Calculated properties

At the DFT-PBEsol level, the Cu/Cu via interface, fcc (111) on both sides, with 15.1 O atoms/nm² at the interface (from bottom to top, no twist between close-packed directions, aligned leads) (remark: the same calculation in r2SCAN missed its lab check; an idealized interface; the parted faces rebuild) shows a W_sep,min of 0.86 J m-2.